Simulation summary

r2SCAN on HSE06 geometries run on 4H-SiC, Cl_C-Mg_Si pair, 4H, charge state 0, S = 1/2, hexagonal C and quasi-cubic Si sites, approximately C1 symmetry finished: net spin magnetization summed over all C sites = 0.28 electrons, net spin magnetization summed over all Cl sites = 0.02 electrons, net spin magnetization summed over all Mg sites = 0.00 electrons, net spin magnetization summed over all Si sites = 0.70 electrons
hybrid DFT (HSE06) run on C (space group Fd-3m), Ge on C's site next to a vacancy of C, charge 0, spin 1, about D3d symmetry finished: net spin magnetization summed over all C sites = 2.02 electrons, net spin magnetization summed over all Ge sites = -0.02 electrons